Boltzmann equation in PET-MAD, on a structure that the potential relaxed and DFT didn't gives rock-salt RbI (Fm-3m) (temperature: 200) a share of the lattice thermal conductivity that is tunnelling between modes at 200 K by the Boltzmann equation in a learned potential of 1 %, a share of the heat-carrying phonons' scattering that is by four-phonon collisions at 200 K by the Boltzmann equation in a learned potential of 25 % and a free path beyond which half of the heat is carried at 200 K by the Boltzmann equation in a learned potential of 19.2 nm.